r²SCAN predicts that Ca2Sc4As3O2 (I4/mmm, no. 139) has a bare plasma frequency ωpl of 2.60 eV, a √⟨v_F²⟩ of 3.61 ×10⁵ m/s, a ρ0 × λ of 28.0 ×10⁻¹⁶ Ω m², an ωp,min of 0.80 eV, a maximum Drude plasma frequency of 3.14 eV and a ρλ product along the best axis of 19.4 ×10⁻¹⁶ Ω m².
r²SCAN predicts that YMg9Ag3 (C2/m) has a bare plasma frequency ωpl of 4.79 eV, a √⟨v_F²⟩ of 5.93 ×10⁵ m/s, a ρ0 × λ of 14.0 ×10⁻¹⁶ Ω m², an ωp,min of 4.62 eV, a maximum Drude plasma frequency of 5.03 eV and a ρλ product along the best axis of 13.4 ×10⁻¹⁶ Ω m².
r²SCAN gives V2Pd8Au (C2/m) a bare plasma frequency ωpl of 2.31 eV, a √⟨v_F²⟩ of 2.04 ×10⁵ m/s, a ρ0 × λ of 20.9 ×10⁻¹⁶ Ω m², an ωp,min of 2.18 eV, a maximum Drude plasma frequency of 2.43 eV and a ρλ product along the best axis of 19.4 ×10⁻¹⁶ Ω m².
r²SCAN predicts that Ni4PdPt (Pmmm, no. 47) has a bare plasma frequency ωpl of 6.13 eV, a √⟨v_F²⟩ of 3.97 ×10⁵ m/s, a ρ0 × λ of 6.80 ×10⁻¹⁶ Ω m², an ωp,min of 5.65 eV, a maximum Drude plasma frequency of 6.62 eV and a ρλ product along the best axis of 5.78 ×10⁻¹⁶ Ω m².